First-principles data

HSE06 run on Hf2P4ScY (P2/m), neutral vacancy on the Sc sublattice, supercell size: 32 atoms, reference: pure elements (remark: doubtful: it includes the strain energy of another functional's geometry) finished: formation energy = 3.64 eV